Q: What does LDA give for orthorhombic Ag3PO4 (Cmc21)?
A: The E_f is -1.21 eV atom⁻¹.
Experimentally, Ag3PO4 (cubic, P-43n) has a formation enthalpy of -990 kJ/mol (298 K).

Task: estimate the DD-r2SCANH with spin-orbit coupling result for GaAsO3 (P21).
Answer: calculated band-gap energy 6.05 eV

Task: estimate the r2SCAN result for Cs2CdPdCl6 (Fm-3m).
Answer: maximum local moment m_max 1.15 μB, magnetisation μ_0M 0.00 T and lowest energy among non-FM spin configurations, referenced to FM -109.6 meV per magnetic atom

Q: What does r2SCAN give for orthorhombic Li3CrO4 (Pmn21) (bands: r2scan)?
A: The frontier d-band width W is 0.30 eV, the maximum hopping amplitude t_max of the frontier d bands is 0.032 eV, the dimension of the network formed by the dominant hoppings t_ij is 3 and the variation in orbital energy among the frontier d orbitals is 0.03 eV.

Q: What does r2SCAN+rVV10 give for Ba2RhIrN2 (I4/mmm)?
A: The E_f is -0.69 eV atom⁻¹.

Q: What does r2SCAN give for hexagonal Zr2Ni3Si (P63/mmc)?
A: The cell volume per atom is 14.0 Å3/atom.

Task: estimate the r2SCAN result for orthorhombic Ti3MnRh2Si3 (Amm2).
Answer: calculated density 6.38 g/cc, energy relative to competing phases 17 meV atom⁻¹, cohesive energy (E_coh) 5.57 eV atom⁻¹ and N(E_F) 0.76 per eV per atom

Q: What does PBE give for rhombohedral WSe2 (R3m)?
A: The calculated density is 7.67 g/cc, the energy relative to competing phases is -561 meV atom⁻¹ and the cohesive energy (E_coh) is 5.11 eV atom⁻¹.
Experimentally, WSe2 (P63/mmc) has a cohesive energy of 5.13 eV per atom (heats of formation). Experimentally, WSe2 (hexagonal, P63/mmc) has a density of 9.2 g/cm³ (298 K).

Q: What does HSE06 give for rhombohedral MgIn2S4 (R-3m)?
A: The calculated band-gap energy is 2.03 eV.

Q: What does PBE give for trigonal KAlW2O8 (P-3m1)?
A: The net magnetization is 0.00 Bohr magnetons per atom.

Q: What does r2SCAN linear response, Monte Carlo give for CsFeSnS3 (Fmmm)?
A: The T_N (linear response) is 552 K.

Task: estimate the r2SCAN result for orthorhombic CdCrO4 (Cmcm).
Answer: net magnetization 0.00 Bohr magnetons per atom

Task: estimate the r2SCAN+U result for orthorhombic Cr2VO6 (Pna21).
Answer: calculated density 4.77 g/cc

Task: estimate the PBE result for Ge5As2S5 (P3m1).
Answer: net magnetization 0.00 Bohr magnetons per atom

Task: estimate the PBE0 result for orthorhombic BeCO3 (Ama2).
Answer: net magnetization 0.00 Bohr magnetons per atom

Task: estimate the r2SCAN+U result for monoclinic FeScNb2O8 (P2/c).
Answer: maximum local moment m_max 3.99 μB, magnetisation μ_0M 0.00 T and lowest energy among non-FM spin configurations, referenced to FM -1 meV per magnetic atom